compound	symmetry	system	functional	remark	surface energy [J/m2]
tetragonal Ga2Rh2Y	P4/nmm	(100) slab, film 8.4 angstroms in thickness	LDA	doubtful: it includes the strain energy of another functional's geometry	1.7
SnGeSe4	P-42c	(101) surface, 5.0 Å film	PBEsol	-	0.1
tetragonal Co8Ir	I4/mmm	(001) slab, film 5.3 angstroms in thickness	HSE06	doubtful: it includes the strain energy of another functional's geometry	1.8
orthorhombic HfFe2PbO6	Pmn2_1	(010) slab, film 11.1 angstroms in thickness	MACE-MPA-0 (machine-learned potential)	not the ground state	0.6
monoclinic Sn2Pb3S5	C2/m	(100) slab, film 10.6 angstroms in thickness	r²SCAN+rVV10	doubtful: it includes the strain energy of another functional's geometry	0.6
tetragonal CrWNb2C2	P4mm	(110) slab, film 4.4 angstroms in thickness	r2SCAN	-	2.4
Zr4AlC2Sb	P-6m2	(11-20) surface, 5.0 Å film	PBEsol	-	2.1
hexagonal SnSc4C2Se	P-6m2	(11-20) slab, film 8.5 angstroms in thickness	HSE06	doubtful: it includes the strain energy of another functional's geometry	1.5
monoclinic Zr3Hf2YN6	C2/m	(100) slab, film 20.6 angstroms in thickness	SevenNet-l3i5 (machine-learned potential)	-	1.3
LaIrPdGa2	P4/nmm	(100) surface, 4.3 Å film	HSE06	doubtful: it includes the strain energy of another functional's geometry	1.0
Cu5Al4	I4/mmm	(110) surface, 16.7 Å film	EAM (force field)	-	1.2
cubic GaMg3	Pm-3m	(111) slab, film 10.0 angstroms in thickness	PET-MAD-S 1.6 (machine-learned potential)	-	0.6
BaAu	Pnma	(100) surface, 16.5 Å film	HSE06	doubtful: it includes the strain energy of another functional's geometry	0.5
tetragonal SnAgBaNaSe4	I-4	(100) slab, film 3.7 angstroms in thickness	PBEsol	-	0.3
ThS2	Fm-3m	(111) surface, 11.4 Å film	r2SCAN	-	0.5
cubic RhKRb2F6	Fm-3m	(110) slab, film 9.4 angstroms in thickness	HSE06	-	0.4